MoTa5 (Cmmm), under 4 GPa by r2SCAN meta-GGA => longest distance from Mo to its first shell of neighbours 2.821 Å, change in volume -1.825 %
Au2CoSn4 (C2/m) by r2SCAN meta-GGA => density 10.19 g/cm³, mean distance to the nearest neighbour 2.636 Å, lattice constant a 12.86 Å, lattice constant b 4.095 Å, lattice constant c 6.701 Å, β of the conventional cell 121.0 °
CsMg4Bi3 (P4/mmm) by DFT-LDA => electron effective mass 0.06 m_e
Zr4P3O (Cmmm), +1.2% shear strain between [001] and [010] by r2SCAN meta-GGA => density of states within about 0.2 eV of the Fermi level 0.520 states/eV per atom, energy relative to the unstrained cell 0.404 meV/atom, shear stress 0.637 GPa
C4H9N (P21/c), +4.5% shear strain between [100] and [010] by HSE06+D3 => energy relative to the unstrained cell 0.345 meV/atom, shear stress 0.296 GPa
AuO2Sc (R-3m), cell parameters taken from AgScO2 by PBEsol+U => elastic constant C13 110.4 GPa, elastic constant C33 375.1 GPa, elastic constant C44 22.96 GPa, Poisson's ratio (Hill average) 0.355, longitudinal speed of sound in a polycrystal 5.017 km/s, transverse speed of sound in a polycrystal 2.381 km/s
face-centered cubic Ir, +1.5% shear, axes [110] and [001] by DFT (PBEsol) => density of states within about 0.2 eV of the Fermi level 0.900 states/eV per atom, mean Fermi velocity 7.969 10⁵ m/s, energy relative to the unstrained cell 2.867 meV/atom, shear stress 4.393 GPa
Mo3PtS7Te (Pm) by optPBE-vdW => volume 20.9 Å³/atom